YAg$_2$Sb$_2$ [Cmcm, #63]
functional: DFT (r2SCAN)
unscreened intraband plasma energy: 4.58 eV
lowest of the three principal unscreened plasma energies: 2.77 eV
ħω of the lowest plasmon: 13.12 eV
percentage of solar radiation absorbed by an opaque slab: 43 %
visible light transmittance of a 10 nm film: 30 %
width of the hyperbolic region: 0.00 eV